Relaxed structures from a DFT study of an In vacancy near the interface of pseudomorphic In0.5Ga0.5As on InP(001)

They can include metastable forms and reference structures, such as a clean host or a free molecule. Learned potentials proposed many of the starting structures, and made any amorphous part.

A periodic cell (As56Ga24In71P40, net moment 1 μB), relaxed in r2SCAN:
191
Lattice="11.8138 0 0 0 11.8138 0 0 0 35.5036" pbc="T T T"
As 4.389 1.565 0.773
As 10.3 1.566 0.778
As 1.548 4.333 0.773
As 7.455 4.335 0.777
As 4.391 7.472 0.775
As 10.296 7.473 0.773
As 1.55 10.242 0.777
As 7.456 10.24 0.773
In 0.029 0.005 2.228
In 5.93 0 2.218
In 0.021 5.906 2.219
In 5.93 5.91 2.225
Ga 2.974 2.953 2.252
Ga 8.884 2.953 2.256
Ga 2.977 8.859 2.255
Ga 8.882 8.859 2.253
As 1.638 1.462 3.717
As 7.537 1.455 3.703
As 4.33 4.441 3.702
As 10.242 4.443 3.708
As 1.629 7.361 3.703
As 7.538 7.366 3.711
As 4.337 10.35 3.705
As 10.241 10.35 3.701
Ga 3.001 0 5.195
In 5.937 2.949 5.159
In 0.035 2.958 5.175
Ga 2.983 5.901 5.186
Ga 8.896 5.905 5.193
In 0.032 8.857 5.16
In 5.944 8.866 5.171
Ga 8.898 11.812 5.186
As 10.263 1.469 6.647
As 7.531 4.419 6.64
As 4.354 7.375 6.637
As 1.625 10.338 6.633
As 4.382 1.464 6.663
As 1.63 4.432 6.66
As 10.268 7.381 6.652
As 7.546 10.336 6.652
Ga 2.997 2.936 8.109
Ga 8.899 2.949 8.11
In 0.048 5.918 8.147
In 5.948 5.901 8.115
Ga 2.995 8.864 8.086
Ga 8.914 8.864 8.12
In 0.047 11.81 8.128
In 6.002 0.013 8.162
As 1.636 1.479 9.583
As 4.369 4.404 9.577
As 10.251 4.417 9.578
As 1.633 7.437 9.591
As 7.551 7.379 9.575
As 4.372 10.316 9.552
As 10.277 10.329 9.609
As 7.621 1.474 9.651
Ga 3.001 5.916 10.99
Ga 8.903 5.902 11.044
In 5.967 8.86 11.044
Ga 3.004 11.772 11.007
In 11.812 2.923 11.062
In 5.976 2.952 11.076
In 0.05 8.896 11.128
Ga 9.027 0.013 11.158
As 1.597 4.469 12.434
As 4.343 1.439 12.47
As 4.382 7.331 12.472
As 10.254 7.358 12.539
As 7.553 10.353 12.511
As 7.592 4.416 12.552
As 1.638 10.421 12.56
As 10.5 1.386 12.726
Ga 2.807 2.839 13.849
Ga 3.005 8.839 13.856
Ga 8.971 2.881 13.959
In 0.049 5.883 14
In 5.918 5.852 14.001
Ga 8.946 8.92 13.971
In 5.925 11.801 13.973
In 0.723 0.333 14.456
As 4.207 4.321 15.34
As 10.387 10.467 15.309
As 7.501 1.52 15.41
As 7.535 7.414 15.4
As 1.597 7.456 15.395
As 4.311 10.271 15.377
As 10.257 4.385 15.537
Ga 2.664 11.691 16.592
Ga 8.924 0.014 16.744
Ga 2.886 5.862 16.748
As 11.812 2.908 16.79
In 5.808 2.916 16.873
Ga 8.803 5.914 16.898
In 5.903 8.84 16.9
In 11.725 8.866 16.875
As 4.15 1.301 18.129
As 10.295 1.544 18.25
As 1.345 4.471 18.227
As 7.346 4.512 18.302
As 4.292 7.247 18.285
As 10.203 7.313 18.337
As 1.474 10.387 18.322
As 7.45 10.495 18.271
In 5.781 0.016 19.798
In 2.863 2.902 19.773
In 11.795 0.05 19.866
In 8.788 3.001 19.873
In 5.838 5.911 19.916
In 11.714 5.906 19.919
In 2.909 8.832 19.866
In 8.791 8.905 19.875
P 7.285 1.489 21.296
P 4.335 4.383 21.304
P 4.394 10.318 21.334
P 10.301 10.371 21.329
P 1.428 1.508 21.369
P 10.279 4.411 21.394
P 1.413 7.381 21.354
P 7.321 7.415 21.359
In 8.786 0.019 22.794
In 5.839 2.955 22.819
In 2.9 5.888 22.817
In 8.801 5.928 22.84
In 11.764 8.884 22.831
In 2.918 11.812 22.814
In 11.768 2.953 22.875
In 5.859 8.874 22.858
P 4.388 1.471 24.31
P 10.271 1.468 24.309
P 1.438 4.435 24.329
P 7.324 4.433 24.299
P 4.377 7.372 24.302
P 10.294 7.398 24.309
P 1.442 10.344 24.306
P 7.348 10.353 24.312
In 5.873 0.009 25.799
In 11.771 0.003 25.788
In 2.922 2.952 25.803
In 8.812 2.963 25.791
In 5.864 5.912 25.794
In 11.775 5.923 25.797
In 2.916 8.86 25.792
In 8.825 8.874 25.799
P 1.442 1.472 27.271
P 7.353 1.48 27.279
P 4.402 4.431 27.278
P 10.303 4.436 27.267
P 1.447 7.386 27.278
P 7.352 7.385 27.269
P 4.402 10.336 27.27
P 10.311 10.341 27.279
In 2.929 0.002 28.758
In 8.839 0.008 28.763
In 5.885 2.96 28.764
In 11.788 2.961 28.752
In 2.93 5.911 28.763
In 8.836 5.914 28.759
In 5.884 8.866 28.757
In 11.792 8.867 28.763
P 4.408 1.482 30.237
P 10.318 1.488 30.238
P 1.464 4.421 30.237
P 7.375 4.424 30.24
P 4.41 7.392 30.238
P 10.316 7.391 30.239
P 1.468 10.329 30.241
P 7.374 10.329 30.238
In 5.899 0.004 31.704
In 11.806 0.006 31.704
In 2.944 2.956 31.743
In 8.853 2.958 31.745
In 5.899 5.912 31.705
In 11.805 5.911 31.704
In 2.946 8.864 31.745
In 8.852 8.865 31.745
P 1.47 1.452 33.206
P 7.378 1.453 33.206
P 4.435 4.452 33.203
P 10.343 4.452 33.206
P 1.47 7.36 33.206
P 7.377 7.359 33.205
P 4.436 10.359 33.205
P 10.344 10.36 33.204
In 2.96 0.002 34.718
In 8.869 0.003 34.72
In 0.006 2.956 34.667
In 5.914 2.958 34.667
In 2.96 5.909 34.719
In 8.866 5.909 34.719
In 0.007 8.865 34.668
In 5.913 8.863 34.667

A periodic cell (As56Ga24In71P40, charge -1), relaxed in r2SCAN:
191
Lattice="11.8138 0 0 0 11.8138 0 0 0 35.5036" pbc="T T T"
As 4.377 1.575 0.771
As 10.285 1.575 0.774
As 1.536 4.343 0.771
As 7.445 4.343 0.775
As 4.379 7.484 0.774
As 10.284 7.482 0.77
As 7.442 10.249 0.772
As 1.536 10.252 0.775
In 0.009 0.013 2.221
In 5.914 0.01 2.214
Ga 2.961 2.965 2.249
In 0.008 5.918 2.213
In 5.917 5.919 2.218
Ga 8.867 8.87 2.249
Ga 8.87 2.963 2.253
Ga 2.962 8.873 2.251
As 1.611 1.478 3.705
As 7.516 1.47 3.699
As 4.313 4.46 3.699
As 10.225 4.459 3.702
As 1.609 7.379 3.698
As 7.518 7.38 3.705
As 4.313 10.368 3.703
As 10.218 10.365 3.699
Ga 2.966 0.02 5.186
Ga 8.869 0.013 5.183
In 0.02 2.98 5.17
In 5.919 2.97 5.156
Ga 2.965 5.925 5.181
Ga 8.876 5.922 5.185
In 0.011 8.876 5.157
In 5.919 8.879 5.164
As 4.333 1.5 6.641
As 10.236 1.494 6.63
As 7.509 4.446 6.635
As 4.327 7.401 6.637
As 10.242 7.4 6.641
As 1.598 10.357 6.635
As 7.506 10.357 6.647
As 1.61 4.461 6.653
In 0.011 0.024 8.116
In 5.92 0.029 8.131
Ga 2.984 2.985 8.116
Ga 8.877 2.97 8.099
In 0.025 5.945 8.141
In 5.92 5.925 8.114
Ga 2.965 8.884 8.1
Ga 8.878 8.876 8.106
As 1.608 1.514 9.563
As 7.522 1.511 9.586
As 4.355 4.445 9.601
As 10.239 4.437 9.566
As 1.613 7.446 9.602
As 7.514 7.407 9.569
As 4.319 10.349 9.574
As 10.233 10.353 9.576
Ga 2.958 0.03 11.026
Ga 8.871 0.012 11.046
Ga 8.877 5.917 11.026
Ga 2.988 5.95 11.041
In 0.022 2.979 11.061
In 5.967 2.99 11.11
In 0.026 8.935 11.101
In 5.927 8.887 11.053
As 4.344 1.458 12.493
As 10.249 1.469 12.51
As 1.616 4.485 12.483
As 4.35 7.414 12.526
As 10.209 7.41 12.479
As 7.505 10.371 12.524
As 7.591 4.463 12.575
As 1.59 10.464 12.568
Ga 3.007 2.984 13.897
In 0.007 5.974 13.945
In 5.92 0.015 14.039
Ga 8.95 2.916 14.038
In 5.968 5.953 14.02
Ga 2.973 8.936 13.952
Ga 8.866 8.876 13.976
In 11.782 0.086 14.131
As 4.352 4.403 15.36
As 1.607 7.459 15.362
As 7.518 1.499 15.485
As 1.575 1.733 15.505
As 10.439 4.375 15.508
As 7.57 7.407 15.501
As 10.198 10.302 15.491
As 4.285 10.374 15.489
Ga 2.609 5.59 16.685
Ga 2.926 0.123 16.936
In 5.889 2.977 16.942
Ga 8.987 5.878 16.928
In 0.027 8.834 16.94
As 0.6 3.584 16.976
In 5.794 8.754 16.974
Ga 8.858 11.808 16.964
As 10.4 1.508 18.112
As 4.15 7.076 18.226
As 7.475 4.528 18.345
As 1.534 10.459 18.348
As 4.215 1.589 18.439
As 10.496 7.119 18.427
As 7.385 10.368 18.357
In 8.932 2.868 19.806
In 2.935 8.787 19.837
In 5.828 0.041 19.921
In 11.722 0.074 19.852
In 2.549 3.283 19.871
In 0.357 5.484 19.887
In 5.829 5.891 19.879
In 8.912 8.77 19.871
P 7.375 1.489 21.346
P 7.349 7.365 21.341
P 4.404 10.28 21.345
P 10.339 10.305 21.344
P 1.424 1.485 21.372
P 4.384 4.393 21.364
P 10.351 4.358 21.357
P 1.461 7.336 21.354
In 5.88 2.932 22.83
In 8.856 5.867 22.784
In 11.799 8.82 22.822
In 5.905 8.85 22.841
In 2.922 11.794 22.794
In 8.838 11.785 22.805
In 11.771 2.904 22.889
In 2.974 5.92 22.85
P 4.405 1.444 24.307
P 10.294 1.426 24.348
P 1.47 4.42 24.317
P 7.372 4.414 24.306
P 4.438 7.383 24.346
P 10.311 7.35 24.304
P 1.462 10.312 24.308
P 7.376 10.326 24.323
In 2.941 2.938 25.785
In 8.835 2.937 25.797
In 5.911 5.889 25.797
In 11.803 5.89 25.785
In 8.854 8.838 25.788
In 2.942 8.856 25.8
In 5.89 11.802 25.79
In 11.803 11.78 25.796
P 1.465 1.458 27.276
P 7.363 1.46 27.287
P 4.423 4.414 27.277
P 10.325 4.417 27.277
P 1.463 7.369 27.279
P 7.379 7.369 27.287
P 4.421 10.33 27.288
P 10.326 10.313 27.286
In 11.807 2.942 28.749
In 5.896 2.945 28.76
In 2.947 5.896 28.751
In 8.859 5.896 28.761
In 11.808 8.846 28.76
In 5.901 8.851 28.756
In 2.946 11.809 28.761
In 8.852 11.802 28.756
P 4.417 1.478 30.249
P 10.325 1.476 30.239
P 1.476 4.413 30.239
P 7.383 4.414 30.243
P 4.418 7.382 30.24
P 10.328 7.381 30.249
P 1.476 10.321 30.243
P 7.383 10.321 30.245
In 8.859 2.949 31.739
In 2.95 2.953 31.742
In 0.002 5.901 31.702
In 5.905 5.904 31.699
In 2.952 8.856 31.739
In 8.859 8.857 31.742
In 5.905 11.811 31.702
In 11.811 11.811 31.699
P 1.467 1.452 33.206
P 7.377 1.452 33.208
P 4.435 4.453 33.207
P 10.342 4.45 33.206
P 1.47 7.359 33.208
P 7.375 7.358 33.206
P 4.434 10.358 33.206
P 10.342 10.36 33.207
In 2.955 0.004 34.714
In 8.864 0.004 34.716
In 0.003 2.956 34.663
In 5.911 2.958 34.664
In 2.958 5.912 34.716
In 8.863 5.909 34.713
In 0.004 8.865 34.663
In 5.91 8.864 34.662

A periodic cell (As56Ga24In71P40, charge -2, net moment 1 μB), relaxed in r2SCAN:
191
Lattice="11.8138 0 0 0 11.8138 0 0 0 35.5036" pbc="T T T"
As 4.371 1.568 0.771
As 10.279 1.567 0.77
As 1.53 4.337 0.771
As 7.437 4.336 0.77
As 4.372 7.474 0.77
As 10.279 7.474 0.769
As 1.529 10.244 0.77
As 7.437 10.242 0.771
In -0.001 -0.001 2.219
In 5.906 5.906 2.218
In 11.812 5.905 2.219
Ga 2.952 8.859 2.25
In 5.905 11.812 2.219
Ga 2.952 2.951 2.251
Ga 8.859 2.951 2.251
Ga 8.859 8.856 2.25
As 1.603 1.458 3.703
As 7.512 1.455 3.701
As 4.307 4.441 3.7
As 10.213 4.44 3.702
As 1.604 7.364 3.7
As 7.511 7.363 3.702
As 4.307 10.347 3.702
As 10.214 10.345 3.698
In 0.001 2.949 5.171
In 5.911 2.949 5.165
Ga 2.957 5.902 5.187
Ga 8.863 5.9 5.191
In 0.004 8.855 5.166
In 5.91 8.855 5.17
Ga 2.957 11.809 5.189
Ga 8.865 11.803 5.186
As 4.327 1.467 6.641
As 10.233 1.455 6.641
As 1.596 4.428 6.641
As 7.502 4.42 6.643
As 4.325 7.371 6.644
As 10.233 7.374 6.641
As 1.594 10.332 6.642
As 7.503 10.33 6.643
Ga 2.963 2.947 8.11
Ga 8.867 2.931 8.109
In 0.01 5.903 8.137
In 5.914 5.895 8.139
Ga 2.961 8.854 8.112
Ga 8.871 8.851 8.115
In 0.01 11.802 8.146
In 5.918 11.809 8.137
As 1.616 1.477 9.585
As 7.508 1.478 9.596
As 4.322 4.403 9.589
As 10.24 4.385 9.566
As 1.603 7.397 9.588
As 7.518 7.379 9.582
As 4.322 10.318 9.582
As 10.227 10.312 9.594
Ga 2.965 5.902 11.048
Ga 8.881 5.866 11.029
In 0.018 2.932 11.085
In 5.908 2.937 11.107
In 0.012 8.855 11.107
In 5.927 8.859 11.073
Ga 2.979 11.81 11.064
Ga 8.873 11.803 11.069
As 10.237 1.456 12.534
As 1.601 4.448 12.523
As 7.527 4.429 12.524
As 10.245 7.298 12.5
As 4.337 7.357 12.511
As 7.507 10.341 12.532
As 1.603 10.377 12.54
As 4.338 1.427 12.573
Ga 8.891 8.806 13.932
Ga 8.885 2.949 14.023
Ga 2.979 2.981 13.976
In 5.943 5.905 14.018
Ga 2.977 8.859 13.958
In 5.987 0.009 14.117
In 11.8 5.851 14.076
In 11.796 11.804 14.079
As 1.632 7.393 15.428
As 10.214 10.225 15.412
As 7.663 1.441 15.542
As 1.618 1.542 15.514
As 4.386 4.364 15.456
As 7.529 7.393 15.458
As 4.311 10.296 15.46
As 10.298 4.293 15.552
Ga 2.976 5.866 16.829
Ga 8.893 5.841 16.872
In 0.045 8.869 16.929
Ga 2.931 11.766 16.924
In 6.006 2.895 16.963
In 5.921 8.846 16.965
Ga 9.273 0.063 17.1
As 0.119 2.63 17.157
As 1.524 4.39 18.232
As 4.381 1.36 18.348
As 10.269 7.292 18.328
As 7.498 10.451 18.299
As 7.604 4.388 18.422
As 4.332 7.255 18.361
As 1.339 10.611 18.406
In 11.182 0.622 19.377
In 2.858 8.943 19.841
In 9.17 2.71 19.936
In 2.916 2.883 19.919
In 5.955 5.837 19.912
In 11.78 5.834 19.869
In 8.853 8.891 19.903
In 5.944 11.778 19.924
P 1.308 1.426 21.246
P 10.376 10.472 21.209
P 1.434 7.391 21.314
P 7.367 1.508 21.385
P 4.409 4.407 21.366
P 10.341 4.448 21.444
P 7.355 7.405 21.375
P 4.398 10.327 21.365
In 2.862 0.046 22.742
In 11.761 8.945 22.726
In 0.042 2.948 22.835
In 2.929 5.929 22.799
In 8.845 5.947 22.848
In 5.871 8.868 22.848
In 8.856 11.784 22.782
In 5.885 2.953 22.856
P 4.373 1.469 24.301
P 10.318 1.477 24.3
P 7.369 4.446 24.328
P 1.479 4.457 24.329
P 4.399 7.383 24.325
P 10.333 7.452 24.297
P 1.45 10.348 24.282
P 7.366 10.349 24.318
In 5.875 0.013 25.766
In 11.792 0.007 25.763
In 2.942 2.965 25.79
In 8.855 2.952 25.774
In 5.888 5.913 25.792
In 11.794 5.944 25.759
In 2.919 8.882 25.769
In 8.843 8.882 25.79
P 1.455 1.481 27.271
P 7.362 1.483 27.268
P 4.418 4.438 27.289
P 10.326 4.451 27.26
P 1.458 7.399 27.276
P 7.368 7.394 27.279
P 4.409 10.346 27.27
P 10.324 10.355 27.283
In 2.936 0.01 28.745
In 8.842 0.015 28.747
In 5.898 2.959 28.749
In 11.798 2.968 28.734
In 2.935 5.92 28.748
In 8.848 5.914 28.745
In 5.888 8.872 28.742
In 11.797 8.873 28.748
P 4.413 1.489 30.238
P 10.319 1.499 30.235
P 1.468 4.428 30.236
P 7.381 4.428 30.24
P 4.412 7.4 30.239
P 10.319 7.397 30.238
P 1.47 10.338 30.24
P 7.375 10.337 30.237
In 5.895 0.005 31.695
In 11.801 0.01 31.691
In 2.942 2.96 31.731
In 8.851 2.961 31.736
In 5.896 5.913 31.692
In 11.802 5.913 31.694
In 2.942 8.868 31.735
In 8.848 8.867 31.732
P 1.462 1.458 33.202
P 7.37 1.456 33.203
P 4.428 4.456 33.201
P 10.336 4.457 33.205
P 1.462 7.363 33.203
P 7.369 7.364 33.202
P 4.428 10.363 33.204
P 10.335 10.365 33.2
In 2.946 0.004 34.711
In 8.853 0.002 34.712
In 5.899 2.956 34.66
In 11.808 2.957 34.661
In 2.947 5.909 34.711
In 8.853 5.91 34.712
In 5.9 8.863 34.66
In 11.806 8.864 34.659

A periodic cell (As56Ga24In71P40, charge -2, net moment 1 μB), relaxed in r2SCAN:
191
Lattice="11.8138 0 0 0 11.8138 0 0 0 35.5036" pbc="T T T"
As 4.375 1.571 0.77
As 10.282 1.57 0.771
As 1.533 4.34 0.77
As 7.441 4.34 0.771
As 4.375 7.479 0.771
As 10.283 7.477 0.769
As 1.533 10.247 0.769
As 7.44 10.246 0.77
In 0.001 0.003 2.219
In 5.907 0.002 2.218
In 0 5.909 2.219
In 5.908 5.91 2.219
Ga 2.954 8.865 2.25
Ga 8.861 8.863 2.25
Ga 2.954 2.957 2.251
Ga 8.861 2.956 2.252
As 1.6 1.468 3.702
As 7.505 1.467 3.7
As 4.302 4.453 3.7
As 10.21 4.45 3.703
As 1.599 7.377 3.698
As 7.506 7.375 3.702
As 4.302 10.359 3.702
As 10.209 10.357 3.699
Ga 2.95 0.008 5.191
Ga 8.856 0.006 5.186
In 5.902 2.96 5.165
In 11.813 2.96 5.172
Ga 2.949 5.918 5.185
Ga 8.856 5.913 5.19
In 5.903 8.867 5.169
In 11.809 8.867 5.166
As 4.312 1.488 6.643
As 10.218 1.48 6.64
As 7.486 4.441 6.641
As 1.582 4.452 6.641
As 4.311 7.391 6.642
As 10.22 7.39 6.642
As 1.581 10.348 6.641
As 7.489 10.351 6.643
In 5.9 0.014 8.138
In 11.804 0.006 8.137
Ga 2.949 2.977 8.109
Ga 8.852 2.961 8.11
In 5.896 5.914 8.137
In 11.806 5.921 8.145
Ga 2.943 8.871 8.114
Ga 8.853 8.868 8.111
As 1.575 1.523 9.565
As 7.493 1.505 9.589
As 4.308 4.431 9.597
As 10.2 4.431 9.583
As 1.588 7.41 9.594
As 7.492 7.404 9.581
As 4.297 10.342 9.579
As 10.211 10.326 9.588
Ga 2.934 0.04 11.027
Ga 8.849 0.007 11.048
In 5.909 2.972 11.109
In 11.798 2.977 11.085
Ga 2.943 5.919 11.069
Ga 8.838 5.912 11.061
In 5.887 8.864 11.072
In 11.804 8.868 11.105
As 4.289 1.476 12.521
As 10.216 1.459 12.522
As 1.58 4.453 12.534
As 10.211 7.346 12.538
As 4.309 7.381 12.533
As 1.571 10.422 12.499
As 7.478 10.365 12.511
As 7.485 4.48 12.572
Ga 2.924 8.915 13.935
In 5.872 0.003 14.019
Ga 8.842 2.927 13.978
Ga 2.931 2.955 14.02
Ga 8.838 8.864 13.959
In 0.017 0.056 14.074
In 0.021 5.922 14.076
In 5.834 5.899 14.111
As 1.606 7.49 15.416
As 10.185 10.327 15.428
As 7.433 1.542 15.455
As 1.514 1.617 15.549
As 10.207 4.367 15.516
As 4.16 4.462 15.53
As 7.505 7.425 15.461
As 4.285 10.329 15.459
Ga 8.843 0.042 16.83
Ga 2.919 0.07 16.869
Ga 8.887 5.954 16.923
In 11.776 8.853 16.926
In 5.811 3.012 16.958
In 5.888 8.87 16.968
Ga 2.531 5.811 17.096
As 11.713 3.308 17.172
As 10.3 1.524 18.225
As 7.433 4.548 18.347
As 4.306 7.259 18.292
As 1.546 10.432 18.327
As 4.208 1.524 18.419
As 10.473 7.117 18.405
As 7.48 10.467 18.359
In 0.586 5.288 19.424
In 8.953 8.783 19.841
In 0.032 0.077 19.867
In 5.853 0.07 19.909
In 8.894 3.015 19.911
In 2.64 3.208 19.927
In 5.868 5.945 19.921
In 2.959 8.826 19.896
P 1.437 7.252 21.215
P 10.487 4.469 21.262
P 10.38 10.332 21.314
P 1.474 1.464 21.44
P 7.401 1.498 21.364
P 4.444 4.402 21.382
P 7.413 7.396 21.364
P 4.454 10.313 21.372
In 8.943 5.866 22.749
In 0.049 8.779 22.729
In 11.773 2.953 22.841
In 2.958 5.935 22.784
In 5.939 8.854 22.847
In 2.966 11.775 22.844
In 8.882 11.79 22.799
In 5.925 2.953 22.852
P 10.331 1.447 24.331
P 4.443 1.46 24.326
P 1.494 4.429 24.302
P 7.435 4.436 24.302
P 4.446 7.372 24.318
P 10.362 7.373 24.284
P 1.48 10.271 24.297
P 7.412 10.337 24.325
In 8.869 2.941 25.79
In 2.958 2.953 25.775
In 0.02 5.899 25.764
In 5.935 5.893 25.767
In 2.968 8.839 25.79
In 8.892 8.839 25.77
In 0.018 11.775 25.762
In 5.924 11.807 25.792
P 1.486 1.455 27.261
P 7.394 1.468 27.289
P 4.45 4.423 27.269
P 10.356 4.425 27.271
P 1.488 7.365 27.283
P 7.402 7.373 27.27
P 4.444 10.326 27.279
P 10.354 10.321 27.278
In 0.015 2.939 28.735
In 5.914 2.947 28.75
In 2.97 5.892 28.747
In 8.876 5.896 28.745
In 0.015 8.846 28.749
In 5.924 8.848 28.743
In 2.964 11.806 28.745
In 8.877 11.8 28.748
P 4.431 1.478 30.24
P 10.344 1.478 30.236
P 1.493 4.408 30.236
P 7.399 4.417 30.238
P 4.437 7.383 30.237
P 10.342 7.382 30.241
P 1.493 10.322 30.239
P 7.4 10.32 30.239
In 2.961 2.946 31.737
In 8.87 2.946 31.732
In 0.011 5.896 31.692
In 5.917 5.901 31.695
In 2.965 8.853 31.732
In 8.87 8.852 31.735
In 0.01 11.807 31.694
In 5.916 11.807 31.693
P 1.476 1.449 33.205
P 7.384 1.45 33.202
P 4.443 4.45 33.203
P 10.35 4.448 33.202
P 1.477 7.356 33.2
P 7.384 7.357 33.204
P 4.443 10.357 33.203
P 10.35 10.357 33.203
In 0.005 2.95 34.661
In 5.913 2.951 34.66
In 2.959 5.905 34.712
In 8.867 5.903 34.711
In 0.006 8.856 34.659
In 5.912 8.858 34.66
In 2.959 11.811 34.712
In 8.866 11.811 34.711

A periodic cell (As56Ga24In71P40, charge +2, net moment 1 μB), relaxed in r2SCAN:
191
Lattice="11.8138 0 0 0 11.8138 0 0 0 35.5036" pbc="T T T"
As 4.383 1.553 0.768
As 10.29 1.553 0.765
As 1.541 4.318 0.767
As 7.449 4.317 0.767
As 4.383 7.46 0.765
As 10.29 7.459 0.769
As 1.542 10.225 0.767
As 7.449 10.225 0.766
Ga 2.957 2.933 2.236
Ga 8.866 2.93 2.235
In 0.005 5.883 2.2
In 5.912 5.886 2.195
Ga 2.959 8.839 2.235
Ga 8.865 8.839 2.235
In 0.005 11.794 2.196
In 5.911 11.791 2.198
As 1.603 1.437 3.69
As 7.514 1.435 3.686
As 4.308 4.43 3.686
As 10.216 4.422 3.691
As 1.607 7.343 3.687
As 7.511 7.343 3.687
As 4.308 10.334 3.689
As 10.215 10.337 3.685
In -0.001 2.926 5.137
In 5.906 2.929 5.12
In 0.002 8.839 5.121
In 5.904 8.833 5.13
Ga 2.956 5.885 5.158
Ga 8.86 5.88 5.153
Ga 2.951 11.789 5.157
Ga 8.86 11.788 5.157
As 10.221 1.447 6.629
As 4.316 1.459 6.613
As 1.59 4.407 6.622
As 7.488 4.403 6.615
As 4.312 7.364 6.627
As 10.226 7.362 6.606
As 1.586 10.309 6.619
As 7.494 10.31 6.619
Ga 2.95 2.925 8.063
Ga 8.848 2.928 8.06
In 0.004 5.897 8.075
In 5.898 5.876 8.081
Ga 2.943 8.837 8.075
Ga 8.856 8.824 8.053
In 5.893 11.785 8.072
In 11.807 11.774 8.089
As 1.593 1.454 9.546
As 7.483 1.458 9.549
As 10.212 4.407 9.529
As 7.495 7.365 9.544
As 4.286 4.41 9.561
As 1.584 7.375 9.572
As 4.299 10.313 9.554
As 10.226 10.258 9.554
Ga 8.835 11.739 10.938
In 5.862 2.916 11.008
In 0.025 2.973 10.978
Ga 2.926 5.892 11.024
Ga 8.889 5.908 10.967
In 5.895 8.833 11.001
Ga 2.94 11.791 11.001
In 11.808 8.808 11.082
As 10.264 1.393 12.39
As 4.275 1.445 12.515
As 1.529 4.453 12.525
As 7.483 4.464 12.46
As 10.22 7.283 12.55
As 4.311 7.357 12.485
As 7.481 10.329 12.471
As 1.579 10.356 12.515
Ga 8.6 2.649 13.577
Ga 2.903 2.966 13.911
Ga 2.936 8.834 13.92
Ga 8.874 8.857 13.88
In 11.801 0.004 14.01
In 5.864 5.877 13.985
In 5.887 11.78 13.962
In 11.663 5.71 14.169
As 7.519 1.504 15.414
As 4.271 4.382 15.407
As 1.562 7.362 15.381
As 7.468 7.444 15.375
As 4.262 10.325 15.42
As 10.218 10.28 15.401
As 1.543 1.56 15.517
As 11.786 3.068 16.745
Ga 8.943 0.021 16.811
Ga 2.916 5.895 16.811
Ga 2.958 0.009 16.915
In 5.894 2.975 16.882
In 0.053 8.875 16.878
In 5.873 8.903 16.931
Ga 8.623 6.253 17.121
As 10.457 1.474 18.221
As 1.489 4.376 18.244
As 4.425 1.368 18.335
As 7.481 4.505 18.315
As 4.36 7.241 18.32
As 7.507 10.465 18.312
As 10.343 7.338 18.369
As 1.572 10.409 18.353
In 0.069 0.017 19.94
In 2.976 2.893 19.897
In 8.959 2.955 19.872
In 0.009 5.822 19.929
In 2.988 8.829 19.912
In 8.879 8.906 19.937
In 5.916 5.903 19.955
In 5.955 11.798 19.958
P 7.443 1.507 21.347
P 1.483 7.353 21.348
P 1.503 1.49 21.417
P 4.44 4.391 21.364
P 10.365 4.394 21.416
P 7.4 7.405 21.376
P 4.469 10.301 21.382
P 10.384 10.354 21.38
In 8.889 0.012 22.87
In 0.03 2.943 22.928
In 5.942 2.945 22.87
In 2.973 5.893 22.861
In 8.873 5.911 22.871
In 0.028 8.841 22.869
In 5.931 8.852 22.906
In 2.992 11.792 22.874
P 4.466 1.464 24.328
P 7.404 4.429 24.333
P 4.445 7.364 24.335
P 10.358 7.377 24.331
P 1.505 10.319 24.329
P 7.417 10.342 24.335
P 10.357 1.464 24.358
P 1.512 4.432 24.352
In 2.988 2.939 25.83
In 8.877 2.95 25.836
In 0.021 5.904 25.832
In 5.925 5.895 25.831
In 2.975 8.846 25.832
In 8.885 8.856 25.83
In 0.028 11.792 25.831
In 5.934 11.805 25.832
P 1.503 1.462 27.287
P 7.404 1.468 27.297
P 4.455 4.419 27.298
P 10.358 4.427 27.293
P 1.496 7.374 27.298
P 7.404 7.375 27.288
P 4.454 10.327 27.29
P 10.361 10.326 27.297
In 0.021 2.94 28.773
In 5.926 2.942 28.785
In 2.972 5.894 28.784
In 8.877 5.899 28.782
In 0.019 8.848 28.786
In 5.926 8.848 28.778
In 2.974 11.8 28.782
In 8.881 11.803 28.784
P 10.352 1.475 30.247
P 1.499 4.407 30.247
P 4.443 7.38 30.248
P 7.407 10.317 30.248
P 4.442 1.472 30.25
P 7.408 4.412 30.25
P 10.348 7.38 30.251
P 1.501 10.318 30.25
In 0.014 5.891 31.71
In 5.921 5.893 31.712
In 0.016 11.8 31.711
In 5.922 11.798 31.711
In 2.967 2.938 31.752
In 8.877 2.94 31.751
In 2.969 8.845 31.753
In 8.874 8.847 31.753
P 1.484 1.438 33.208
P 7.392 1.439 33.205
P 4.449 4.439 33.207
P 10.357 4.439 33.207
P 1.484 7.345 33.206
P 7.391 7.345 33.207
P 4.45 10.346 33.207
P 10.357 10.346 33.207
In 0.01 2.936 34.659
In 5.917 2.935 34.659
In 2.963 5.889 34.712
In 8.871 5.889 34.713
In 0.01 8.842 34.66
In 5.917 8.843 34.659
In 2.964 11.796 34.713
In 8.87 11.796 34.712
